Computed values

Q: What does LDA (VWN) give for Ca₄O₈PbSn (P2/m) (remark: doubtful: it includes the strain energy of another functional's geometry)?
A: The E_mix (ref. Ca₂PbO₄ and Ca₂SnO₄, both Pbam) is 3.413 meV/atom.